First-principles data

Formula, Space group, Case, Functional, Result, measured
hexagonal Li6Zn4Si3O13, P6_3, -, HSE06 hybrid DFT, total magnetic moment per atom 0.0 Bohr magnetons per atom, -
Na2BeSiSe4, Pc, -, "r²SCAN, averaged at 300 K, over all directions", average effective mass of holes 1.07 m_0, -
monoclinic GaAl2Sb3, Cc, -, r²SCAN+rVV10, V/N 29 Å³ per atom, -
triclinic EuBi11O11(SO3)6F, P1, -, r2SCAN meta-GGA, formation energy from the elements -1.4 eV/atom, -
triclinic Sc23MoTeSe23S24, P1, -, r2SCAN meta-GGA, formation energy from the elements -1.6 eV/atom, -
Y4CuTe4, P-43m, -, r²SCAN+rVV10, formation energy from the elements -1.2 eV/atom, -
cubic BaPd3S, Pm-3m, -, HSE06 hybrid DFT, calculated energy gap 0.2 eV, -
trigonal Cs2KSc9Hf6N18, P-31m, -, r2SCAN meta-GGA, density ρ 7.17 g/cm3; E_compound − E_competing phases 23 meV atom⁻¹; cohesive energy per atom 6.37 eV/atom, -
cubic Ni12Si, Im-3, (111) facet, r2SCAN meta-GGA, electron work function 4.7 eV, -
monoclinic lead(II) zirconate, P2_1/c, -, r2SCAN meta-GGA, bulk modulus B0 48 GPa, "PbZrO3 (orthorhombic (I), Pbam): bulk modulus 154 GPa (K0' fixed at 4, Birch-Murnaghan fit, X-ray diffraction)"
tetragonal Ti5RuSb2, I4/mcm, -, r2SCAN meta-GGA, density ρ 6.74 g/cm3; E_compound − E_competing phases 116 meV atom⁻¹; cohesive energy per atom 4.86 eV/atom; density of states at the Fermi level 1.02 per eV per atom, -
trigonal Cd6Te5S, P3m1, -, r²SCAN+rVV10, bulk modulus B0 45 GPa, -